Calculated properties

Calculations on tetragonal FrGaH4 (P4_2/nmc) with DFT (r2SCAN) yield a calculated least direct gap of 5.09 eV, a calculated band gap with spin-orbit coupling of 5.04 eV and a calculated least direct gap with spin-orbit coupling of 5.06 eV.